Simulation summary

According to rVV10, a sheet of Zr2WTiTe8 in C2/m (1 layer) has a cleavage energy E$_{cl}$ of 0.48 J m-2.

According to LDA, an isolated sheet of Ge$_2$SSe in Pmc2$_1$ (number of layers: 3) has a cleavage energy E$_{cl}$ of 0.52 J m-2.

At the rev-vdW-DF2 level, an isolated sheet of 1T-TaS$_2$ (number of layers: 2) shows a cleavage energy E$_{cl}$ of 0.44 J m-2.

According to rev-vdW-DF2, an isolated sheet of Nb$_2$IrS$_6$ in C2/m (1-layer) has a cleavage energy E$_{cl}$ of 0.36 J m-2.

At the rVV10 level, an isolated sheet of PtSe$_2$ in R-3m (number of layers: 2) shows a cleavage energy E$_{cl}$ of 0.53 J m-2.

At the r²SCAN+D3(BJ) level, an isolated sheet of YHBrI in P-3m1 (number of layers: 2) shows a cleavage energy E$_{cl}$ of 0.24 J m-2.

At the rVV10 level, an isolated sheet of VTaCSe$_2$ in P3m1 (number of layers: 2) shows a cleavage energy E$_{cl}$ of 0.52 J m-2.

According to r²SCAN+D3(BJ), an isolated sheet of TiSnTaS$_6$ in Cm (1-layer) has a cleavage energy E$_{cl}$ of 0.37 J m-2.

At the r²SCAN+D3(BJ) level, an isolated sheet of HfZr$_2$S$_3$Se$_3$ in Cm (1-layer) shows a cleavage energy E$_{cl}$ of 0.33 J m-2.

According to r²SCAN+D3(BJ), an isolated sheet of TaWS$_3$Se in Pm (number of layers: 2) has a cleavage energy E$_{cl}$ of 0.50 J m-2.

At the PET-OMAD-S+D3(BJ) (machine-learned potential) level, an isolated sheet of Ge$_2$PtS$_2$Te$_2$ in C2/m (number of layers: 2) shows a cleavage energy E$_{cl}$ of 0.73 J m-2.

At the HSE06+D3 level, an isolated sheet of Mo$_3$S$_5$Te in Cm (1-layer) shows a cleavage energy E$_{cl}$ of 0.35 J m-2.

According to r²SCAN+D3(BJ), an isolated sheet of HfTiS$_2$Se$_2$ in Pm (1-layer) has a cleavage energy E$_{cl}$ of 0.36 J m-2.

At the r²SCAN+D3(BJ) level, a sheet of MgSb2F8 in C2/m (2 layers) shows a cleavage energy E$_{cl}$ of 0.36 J m-2.

At the rVV10 level, an isolated sheet of ZrCl in P-3m1 (number of layers: 3) shows a cleavage energy E$_{cl}$ of 0.36 J m-2.

At the HSE06+D3 level, an isolated sheet of La$_2$SeF$_2$Cl$_2$ in R-3m (number of layers: 2) shows a cleavage energy E$_{cl}$ of 0.18 J m-2.

According to r²SCAN+D3(BJ), an isolated sheet of WMoS$_2$Se$_2$ in P2/m (1-layer) has a cleavage energy E$_{cl}$ of 0.46 J m-2.

At the rVV10 level, an isolated sheet of BiTe$_2$ in C2/m (1-layer) shows a cleavage energy E$_{cl}$ of 0.48 J m-2.

At the r²SCAN+D3(BJ) level, an isolated sheet of BiSbSeTe$_2$ in Cm (1-layer) shows a cleavage energy E$_{cl}$ of 0.31 J m-2.

According to r²SCAN+D3(BJ), an isolated sheet of Hf$_3$TaSe$_8$ in P2/m (1-layer) has a cleavage energy E$_{cl}$ of 0.37 J m-2.

At the r²SCAN+rVV10 level, an isolated sheet of WTe$_2$ in P-6m2 (number of layers: 3) shows a cleavage energy E$_{cl}$ of 0.39 J m-2.

According to r²SCAN+D3(BJ), a sheet of PdV2Te6 in C2/m (1 layer) has a cleavage energy E$_{cl}$ of 0.50 J m-2.

According to vdW-DF2, an isolated sheet of ZrSnSe$_4$ in P2/c (1-layer) has a cleavage energy E$_{cl}$ of 0.24 J m-2.

At the r²SCAN+D3(BJ) level, an isolated sheet of W$_2$Mo$_3$S$_2$Se$_8$ in Cm (number of layers: 2) shows a cleavage energy E$_{cl}$ of 0.47 J m-2.

According to rVV10, an isolated sheet of AsSe$_2$ in C2 (number of layers: 2) has a cleavage energy E$_{cl}$ of 0.43 J m-2.

At the r²SCAN+rVV10 level, an isolated sheet of SnGeS$_3$ in P2$_1$/c (number of layers: 2) shows a cleavage energy E$_{cl}$ of 0.34 J m-2.

According to r²SCAN+D3(BJ), an isolated sheet of Hf$_2$TiS$_5$Se in Cm (1-layer) has a cleavage energy E$_{cl}$ of 0.36 J m-2.

According to rVV10, an isolated sheet of CuZnBi in Cmcm (number of layers: 2) (remark: doubtful: the k-mesh, or the interpolation on it, may be too coarse) has a cleavage energy E$_{cl}$ of 0.51 J m-2.

According to LDA, an isolated sheet of Ge$_2$Si$_3$C$_5$ in Imm2 (1-layer) (remark: doubtful) has a cleavage energy E$_{cl}$ of 0.27 J m-2.

According to HSE06+D3, a sheet of Mo2S2SeTe in C2/m (3 layers) has a cleavage energy E$_{cl}$ of 0.35 J m-2.

At the r²SCAN+D3(BJ) level, an isolated sheet of InSb$_2$Te$_4$ in R-3m (1-layer) (remark: doubtful: two programs disagree under rev-vdW-DF2) shows a cleavage energy E$_{cl}$ of 0.40 J m-2.

According to HSE06+D3, an isolated sheet of TiMo$_2$S$_3$Se$_3$ in Cm (number of layers: 2) has a cleavage energy E$_{cl}$ of 0.36 J m-2.